| Compound | Symmetry | System | Method | Remark | Result |
|---|---|---|---|---|---|
| tetragonal Fr2AgAuCl6 | I4/mmm | - | DFT-PBEsol | - | elastic constant C13 6.81 GPa; elastic constant C33 29.42 GPa; elastic constant C44 6.96 GPa; Poisson's ratio (Hill average) 0.275; longitudinal speed of sound in a polycrystal 2.311 km/s; transverse speed of sound in a polycrystal 1.287 km/s |
| tetragonal La2PdCu3Ge4 | P-4m2 | neutral Pd on the Cu site (5-fold site), 30-atom cell | DFT-HSE06 | - | density of states within about 0.4 eV of the Fermi level 0.352 states/eV per atom |
| monoclinic rubidium ozonide (001) surface | P21/c | 11.2 Å film | DFT-PBEsol | - | surface energy 0.1 J/m² |
| orthorhombic MgLaNO | Pca21 | - | vdW-DF3-opt1 | - | calculated band gap 1.5 eV |
| monoclinic Zn3SSe2 (010) surface | Cc | 11.8 Å film | Stillinger-Weber (force field) | - | surface energy 1.0 J/m² |
| rhombohedral TiTa3O6 | R-3 | neutral H interstitial defect, 40-atom cell, from the pure elements | DFT-PBEsol | - | formation energy -0.3 eV |
| AuSn4Sb | C2/c | - | DFT-HSE06 | doubtful: it includes the strain energy of another functional's geometry | formation energy 0.1 eV per atom |
| tetragonal Zr2Zn3 | P4/mbm | - | DFT-PBEsol | without LO-TO splitting | highest zone-center phonon 252 cm⁻¹ |
| tetragonal HfNi2B2 (100) surface | I4/mmm | 10.2 Å film | HSEsol | - | calculated band gap 0.0 eV |
| cubic ScNbRuRh | F-43m | - | SevenNet-0 (machine-learned potential) | without LO-TO splitting | highest zone-center phonon 155 cm⁻¹ |
| tetragonal HfZrIr4Zn2 | P4/mmm | neutral vacancy on the Zr sublattice, 32-atom cell | DFT-HSE06 | - | density of states within about 0.4 eV of the Fermi level 0.245 states/eV per atom |
| orthorhombic YScPd (001) surface | Pnma | 4.2 Å film | DFT-r2SCAN | - | density of states within about 0.2 eV of the Fermi level 0.658 states/eV per atom |